Simulation summary

r²SCAN run on L12 AlHf3 finished: interband ε2 (3 eV) = 16, interband ε2 (5 eV) = 6.9
r²SCAN run on Pt6Sc5Y [Cmmm] finished: interband ε2 (3 eV) = 3.1, interband ε2 (5 eV) = 18